Simulation summary

formula; system; theory; remark; adsorption energy (negative if bound) [eV]
H2O2 on the siloxane-terminated α-quartz SiO2(0001) surface; intact molecule, surface coverage 0.70 nm^-2; ωB97M-V//r2SCAN+rVV10; not checked against measurements; -0.29